Computed values

Compound  Case  Method  Remark  [-101] diffusion activation energy, migration plus any defect formation [eV]  [1-21] diffusion activation energy, migration plus any defect formation [eV]  Activation energy difference relative to bulk diffusion, along the easiest direction [eV]  Difference between grain-boundary and bulk activation energies plus segregation energy (lowest-barrier direction) [eV]
migration of sulfur in the plane of the coincidence interface between Rh(111) and the Ti-terminated (111) face of TiN  16:13 heterointerface supercell, azimuthal angle 13.9°, misfit strain of -0.4% and -0.4% accommodated in TiN  r2SCAN  this method missed its lab check; an idealized interface; may depend on the cell's width  2.52  2.52  0.35  -0.39